Calculated properties

An interstitial H atom in trigonal CuScS₂ (P3m1, No. 156) was studied in r2SCAN+rVV10, against HSE06's band edges, where its position of the defect's donor level below E_CBM equals 0.75 eV, its acceptor CTL w.r.t. VBM equals 1.11 eV and its trap depth of the deepest defect level, relative to the nearest band edge equals 0.75 eV.

Interstitial H in Ga8BiAs7 (F-43m) was studied in r2SCAN, against HSE06's band edges, where its position of the defect's donor level below E_CBM equals 0.19 eV, its trap depth of the deepest defect level, relative to the nearest band edge equals 0.19 eV, its acceptor CTL w.r.t. VBM equals 0.38 eV and its formation energy of interstitial H⁺ with the Fermi level at the valence band maximum equals 1.65 eV.